Computed values

formula & symmetry & functional & result \\
\hline
SnAl₂SrS₆ & C2/c, no. 15 & HSE06 & calculated band-gap energy 1.69 eV \\
Zn₁₅Pt₂Ca₂ & R3̄m, no. 166 & r2SCAN & Ca 3d partial density of states at the Fermi level per eV per Ca atom 0.44; Pt 5d partial density of states at the Fermi level per eV per Pt atom 0.18; Zn 3d partial density of states at the Fermi level per eV per Zn atom 0.007 \\
CdCs₆Cl₈ & Fm3̄m, no. 225 & r²SCAN+rVV10 & electron density-of-states effective mass 0.55 m₀; effective conduction band density of states (300 K) 1e+19 cm^-3; energy separation to the next conduction band 1.53 eV; hole mass 38 m₀; valence-band density-of-states effective mass 29 m₀; effective density of states for holes at T = 300 K 3.8e+21 cm^-3 \\
Os₃MnZr₂ & R3̄m, no. 166 & r2SCAN & main component Vzz of the EFG tensor at Zr 0.46 ×10²¹ V/m²; EFG asymmetry parameter η at the Zr site 0.00; magnitude of CQ(Zr) 1.95 MHz; highest NQR transition frequency for Zr 0.586 MHz; main component Vzz of the EFG tensor at Mn -4.74 ×10²¹ V/m²; EFG asymmetry parameter η at the Mn site 0.00 \\
Cu₃Sr₂As₄ & P4̄m2, no. 115 & r2SCAN & ε2^inter(3 eV) 12; ε2^inter(5 eV) 9.7 \\
Y11Nb3O24 & P1 & r2SCAN & elastic constant C11 280 GPa; elastic constant C12 102 GPa; elastic constant C13 96.6 GPa; elastic constant C22 277 GPa; elastic constant C23 105 GPa; elastic constant C33 247 GPa \\
IrHfInO₆ & P4₂nm, no. 102 & r2SCAN & calculated band-gap energy 0.57 eV \\
Au₃Pd₂Mg₂ & C2/m, no. 12 & r2SCAN & cell volume per atom 16.5 Å3/atom \\
Sr₃IO₇ & Cm, no. 8 & r²SCAN shifted to the HSE06 gap & photon energy at which the direct absorption coefficient reaches 1 μm⁻¹ 2.95 eV; calculated onset–gap separation (E_onset − E_gap) 0.06 eV; photon energy at which the direct absorption coefficient reaches 10 μm⁻¹ 3.73 eV; absorption coefficient at 589 nm from direct transitions 0.00 per μm; theoretical maximum power conversion efficiency of a 0.5 μm thick solar cell from direct absorption 4.5 % \\
Cu₃FeCmTi₃O₁₂ & R3̄, no. 148 & r²SCAN+U & electron density-of-states effective mass 0.87 m₀; effective conduction band density of states (300 K) 2e+19 cm^-3; gap to the next-higher conduction band in the same spin channel 0.15 eV; energy distance to the bottom of the conduction band of opposite spin 0.67 eV; hole mass 1.4 m₀; valence-band density-of-states effective mass 1.5 m₀ \\
BeSb₂ & C2/c, no. 15 & HSE06 & calculated lowest direct bandgap 0.71 eV; bandgap calculated with spin–orbit coupling (SOC) 0.40 eV; calculated lowest direct bandgap including spin-orbit interaction 0.51 eV \\
trirutile-type NiSb₂O₆ & - & r²SCAN+U & main component Vzz of the EFG tensor at Ni -1.65 ×10²¹ V/m²; EFG asymmetry parameter η at the Ni site 0.04; magnitude of CQ(Ni) 6.46 MHz; highest NQR transition frequency for Ni 3.23 MHz; main component Vzz of the EFG tensor at Sb -4.50 ×10²¹ V/m²; EFG asymmetry parameter η at the Sb site 0.20 \\